| formula | system | functional | remark | change in energy on doping of the lowest level arising from the conduction band edge splitting [eV] | spectral weight carried by the lowest level arising from the conduction-band-edge splitting [%] | shift of the second-lowest split CBM level upon doping [eV] | unfolding weight of the second CBM sublevel in order of increasing energy [%] |
|---|---|---|---|---|---|---|---|
| GaN (P63mc) with F on 1.39% of the N sites (6.1×10²⁰ cm⁻³) | periodic array of neutral dopants, at the undoped r2SCAN lattice, site symmetry m, no spin-orbit coupling | TASK on r2SCAN geometries | not checked against measurements; another form is close in energy, and other methods may prefer it | -1.701 | 12 | 0.152 | 86 |
| hexagonal 2H-MoS$_2$ (P63/mmc) with Mo sites 2% occupied by Ti (3.7×10²⁰ dopants/cm³) | bulk layered host at its undoped r2SCAN+rVV10 lattice constants, regularly spaced neutral dopants, without spin-orbit effects | TASK on r2SCAN+rVV10 geometries | not checked against measurements; its carriers just fill a band of the ordered array, and might be free in a random alloy | 0.022 | 89 | 0.066 | 7 |